DFT results

With RPBE ΔSCF on r²SCAN+rVV10 geometries, we obtain for a C atom (in CH3; bonded to 3 H, and to Al of the surface) of the adsorbed product of the step GaMe3 → GaMe2* + Me* on adsorbate-free Al (111) facet (adsorbed at a surface density of 0.91 × 10¹⁴ per cm²) (remark: its lab check passed, but had no case like this; the product may have lower forms) an EB(C 1s) (EF = 0, calibrated to one experimental line) of 283.14 eV. Calculations on a C atom (in C3H9Si; bonded to 3 H and Si; one of 3 alike) of reacted SiMe3Cl (split into C3H9Si (on O) and Cl (on La)) on adsorbate-free hexagonal La2O3(0001) (adsorbed at a surface density of 0.83 × 10¹⁴ per cm²) with HSE06 ΔSCF on r²SCAN+rVV10 geometries (remark: its lab check passed, but had no case like this; other products may be lower; a little less sure, as it converged slowly) yield a C 1s core-level binding energy (CLBE, from the surface's pre-adsorption vacuum level, aligned to one measured peak) of 289.04 eV. With r²SCAN ΔSCF on r²SCAN+rVV10 geometries, we obtain for a C atom (in C4H9O; bonded to 3 H and C; one of 3 alike) of reacted tBuOH (split into C4H9O (on Si) and H (on Ge)) on Si0.5Ge0.5(100)-(2×1), with one H on each dimer atom (coverage 0.82 per nm²) (remark: one random arrangement of the alloy; other products may be lower) a C 1s core-level binding energy (CLBE, from the surface's pre-adsorption vacuum level, aligned to one measured peak) of 289.49 eV. Calculations on a C atom (in C3H9ClSbSiTe; bonded to 3 H and Si; one of 3 alike) of the adsorbed product of the step O-SbCl2* + Te(SiMe3)2 → O-SbCl(Te(SiMe3))* + SiMe3Cl (earlier: SbCl3 binds at O-H and loses Cl as HCl) on α-cristobalite SiO2(101) with 4.9 single silanols per nm² (coverage 0.61 per nm²) with HSE06 ΔSCF on r²SCAN+rVV10 geometries (remark: its lab check passed, but had no case like this; the product may have lower forms; less sure, as electrons probably drifted into a level that the hole pulls down) yield a C 1s core-level binding energy (CLBE, from the surface's pre-adsorption vacuum level, aligned to one measured peak) of 289.45 eV. With PBEsol ΔSCF on r²SCAN+rVV10 geometries, we obtain for a C atom (in C5MoO5; bonded to O and Mo) of reacted Mo(CO)6 (split into C5MoO5 (on Pt) and CO (on Pt)) on adsorbate-free Pt (111) facet (adsorbed at a surface density of 0.94 × 10¹⁴ per cm²) (remark: its lab check passed, but had no case like this; other products may be lower; a charge-transfer final state, so the main line may lie higher) an EB(C 1s) (EF = 0, calibrated to one experimental line) of 285.85 eV. With PBEsol ΔSCF on r²SCAN+rVV10 geometries, we obtain for a C atom (in C4H10AlO; bonded to 3 H and Al) of the adsorbed product of the step AlMe2(OiPr) → AlMe(OiPr)* + Me* on adsorbate-free W (110) facet (adsorbed at a surface density of 0.88 × 10¹⁴ per cm²) (remark: its lab check passed, but had no case like this; the product may have lower forms; a charge-transfer final state, so the main line may lie higher) an EB(C 1s) (EF = 0, calibrated to one experimental line) of 283.67 eV. Calculations on a C atom (bonded to 3 H and C) of intact adsorbed EtOH on (111)-oriented bixbyite In2O3 with a bare surface (adsorbed at a surface density of 0.56 × 10¹⁴ per cm²) with HSE06 ΔSCF on r²SCAN+rVV10 geometries yield a C 1s core-level binding energy (CLBE, from the surface's pre-adsorption vacuum level, aligned to one measured peak) of 290.58 eV. Calculations on a C atom (in CO; bonded to O, and to Ir of the surface) of reacted Cr(CO)6 (split into C4CrO4 (on Ir), CO2 (with O from the slab, with no bond to the surface) and CO (on Ir)) on Ir(111) surface with a 1/4 ML (2×2) oxygen overlayer in fcc hollow sites (adsorbed at a surface density of 0.98 × 10¹⁴ per cm²) with PBEsol ΔSCF on r²SCAN+rVV10 geometries (remark: its lab check passed, but had no case like this; other products may be lower) yield an EB(C 1s) (EF = 0, calibrated to one experimental line) of 286.15 eV. With PBEsol ΔSCF on r²SCAN+rVV10 geometries, we obtain for a C atom (in C4H9S; bonded to 3 H and C) of reacted BuSH (split into C4H9S (on Zr) and H (on O)) on bare monoclinic-phase ZrO2 (-111) substrate (adsorbed at a surface density of 0.75 × 10¹⁴ per cm²) (remark: its lab check passed, but had no case like this; other products may be lower) a C 1s core-level binding energy (CLBE, from the surface's pre-adsorption vacuum level, aligned to one measured peak) of 289.86 eV. With HSE06 ΔSCF on r²SCAN+rVV10 geometries, we obtain for a C atom (bonded to O and Co, and to O of the surface) of intact adsorbed Co(CO)3(NO) on hydroxylated monoclinic HfO2(-111), with 2.3 terminal OH and 2.3 bridging OH per nm² (coverage 0.76 per nm²) (remark: its lab check passed, but had no case like this; a bond of the surface opens; less sure, as electrons probably drifted into a level that the hole pulls down) a C 1s core-level binding energy (CLBE, from the surface's pre-adsorption vacuum level, aligned to one measured peak) of 292.75 eV. Calculations on a C atom (bonded to 3 H and O; one of 4 alike) of intact adsorbed Ti(OMe)4 on Si(100)(2×1) with 0.5 ML OH and 0.5 ML H paired on each dimer, with OH confined to one side of the row (adsorbed at a surface density of 0.85 × 10¹⁴ per cm²) with HSE06 ΔSCF on r²SCAN+rVV10 geometries (remark: its lab check passed, but had no case like this; the surface is metastable, as it has a lower form; at best metastable, as a reacted form is lower) yield a C 1s core-level binding energy (CLBE, from the surface's pre-adsorption vacuum level, aligned to one measured peak) of 291.11 eV. With r²SCAN ΔSCF on r²SCAN+rVV10 geometries, we obtain for a C atom (in C3NiO3; bonded to O and Ni, and to Rh of the surface; one of 2 alike) of the adsorbed product of the step Ni(CO)4 → Ni(CO)3* + CO* on adsorbate-free Rh (111) facet (adsorbed at a surface density of 1.01 × 10¹⁴ per cm²) (remark: its lab check passed, but had no case like this; the product may have lower forms) an EB(C 1s) (EF = 0, calibrated to one experimental line) of 285.71 eV. Calculations on a C atom (in C2H6Al; bonded to 3 H and Al) of the adsorbed product of the step AlMe3 → AlMe2* + Me* on bare wurtzite ZnO(10-10) surface (adsorbed at a surface density of 0.75 × 10¹⁴ per cm²) with r²SCAN ΔSCF on r²SCAN+rVV10 geometries (remark: its lab check passed, but had no case like this; the product may have lower forms) yield a C 1s core-level binding energy (CLBE, from the surface's pre-adsorption vacuum level, aligned to one measured peak) of 288.65 eV. With r²SCAN ΔSCF on r²SCAN+rVV10 geometries, we obtain for a C atom (in C4MoO4; bonded to O and Mo, and to 3 Ti of the surface; one of 3 alike) of reacted Mo(CO)6 (split into C4MoO4 (on Ti), C (on Ti), O (on Ti) and CO (on Ti)) on bare Ti(0001) (coverage 0.84 per nm²) (remark: its lab check passed, but had no case like this; other products may be lower) an EB(C 1s) (EF = 0, calibrated to one experimental line) of 283.93 eV. Calculations on a C atom (bonded to H and 2 C, and to Mo of the surface; one of 2 alike) of intact adsorbed MgCp2 on adsorbate-free Mo (110) facet (adsorbed at a surface density of 0.89 × 10¹⁴ per cm²) with r²SCAN ΔSCF on r²SCAN+rVV10 geometries (remark: its lab check passed, but had no case like this; partly dissociated, with a bond stretched by over 18%) yield an EB(C 1s) (EF = 0, calibrated to one experimental line) of 284.07 eV. Calculations on a C atom (in C2H6N; bonded to 3 H and N; one of 2 alike) of the adsorbed product of the step SiMe3(NMe2) → SiMe3* + NMe2* on bare Cu(110) (coverage 0.93 per nm²) with r²SCAN ΔSCF on r²SCAN+rVV10 geometries (remark: its lab check passed, but had no case like this; the product may have lower forms) yield an EB(C 1s) (EF = 0, calibrated to one experimental line) of 284.90 eV. Calculations on a C atom (bonded to H and 2 C, and to 2 Co of the surface) of intact adsorbed benzotriazole on adsorbate-free Co (0001) facet (adsorbed at a surface density of 1.19 × 10¹⁴ per cm²) with r²SCAN ΔSCF on r²SCAN+rVV10 geometries (remark: its lab check passed, but had no case like this) yield an EB(C 1s) (EF = 0, calibrated to one experimental line) of 284.85 eV. With PBEsol ΔSCF on r²SCAN+rVV10 geometries, we obtain for a C atom (in C16H41HfN4, which has no bond to the surface; bonded to 2 H, N and C; C-N 1.50 Å, C-C 1.52 Å; one of 3 alike) of reacted Hf(NEt2)4 (turned into C16H41HfN4 (with H from the slab, with no bond to the surface)) on Ru(0001) with 1 ML of H in fcc sites (adsorbed at a surface density of 0.63 × 10¹⁴ per cm²) (remark: its lab check passed, but had no case like this; other products may be lower; the hole is probably overscreened in this small cell) an EB(C 1s) (EF = 0, calibrated to one experimental line) of 286.80 eV. With r²SCAN ΔSCF on r²SCAN+rVV10 geometries, we obtain for a C atom (in C8H12Pt; bonded to 3 H and Pt; C-Pt 2.00 Å) of reacted Pt(MeCp)Me3 (split into C9H15Pt (on N and Si) and H (on N)) on bare β-Si3N4(0001) (coverage 0.67 per nm²) (remark: its lab check passed, but had no case like this; the surface is metastable, as it has a lower form; other products may be lower) a C 1s core-level binding energy (CLBE, from the surface's pre-adsorption vacuum level, aligned to one measured peak) of 290.41 eV. Calculations on a C atom (bonded to H and 2 O) of intact adsorbed HCOOH on hydroxyl-covered β-Ga2O3(010) slab with 5.8 terminal and 5.8 bridging OH per nm² of surface (adsorbed at a surface density of 0.73 × 10¹⁴ per cm²) with PBEsol ΔSCF on r²SCAN+rVV10 geometries (remark: its lab check passed, but had no case like this; partly dissociated, with a bond stretched by over 18%; at best metastable, as a reacted form is lower; less sure, as electrons probably drifted into a level that the hole pulls down) yield a C 1s core-level binding energy (CLBE, from the surface's pre-adsorption vacuum level, aligned to one measured peak) of 294.10 eV. With PBEsol ΔSCF on r²SCAN+rVV10 geometries, we obtain for a C atom (in a molecule with no bond to the surface; bonded to 3 H and O; one of 3 alike) of intact adsorbed SiPh(OMe)3 on α-Al2O3 (0001) (hydroxylated, bridging OH: 15.3 nm⁻²) (adsorbed at a surface density of 0.73 × 10¹⁴ per cm²) (remark: its lab check passed, but had no case like this) a C 1s core-level binding energy (CLBE, from the surface's pre-adsorption vacuum level, aligned to one measured peak) of 291.42 eV. With r²SCAN ΔSCF on r²SCAN+rVV10 geometries, we obtain for a C atom (bonded to O and 2 C) of intact adsorbed hexafluoroacetylacetone (enol) on clean anatase TiO2(101) (adsorbed at a surface density of 0.86 × 10¹⁴ per cm²) (remark: its lab check passed, but had no case like this; at best metastable, as a reacted form is lower) a C 1s core-level binding energy (CLBE, from the surface's pre-adsorption vacuum level, aligned to one measured peak) of 291.96 eV. With PBEsol ΔSCF on r²SCAN+rVV10 geometries, we obtain for a C atom (in C2H3O2, which has no bond to the surface; bonded to 2 O and C) of reacted acetic acid (split into C2H3O2 (with no bond to the surface) and H (on N)) on AlN(10-10) surface with every topmost Al capped by one NH2 and every topmost N by one H (adsorbed at a surface density of 1.08 × 10¹⁴ per cm²) (remark: its lab check passed, but had no case like this; other products may be lower) a C 1s core-level binding energy (CLBE, from the surface's pre-adsorption vacuum level, aligned to one measured peak) of 291.94 eV. Calculations on a C atom (bonded to 3 H and C; one of 2 alike) of intact adsorbed acetone on a-Si2N2O carrying 1.7 NH2, 3.4 OH and 3.4 NH groups per square nanometre (adsorbed at a surface density of 0.85 × 10¹⁴ per cm²) with PBEsol ΔSCF on r²SCAN+rVV10 geometries (remark: its lab check passed, but had no case like this; one small patch, and a learned potential made the glass; the surface is metastable, as it has a lower form) yield a C 1s core-level binding energy (CLBE, from the surface's pre-adsorption vacuum level, aligned to one measured peak) of 289.87 eV.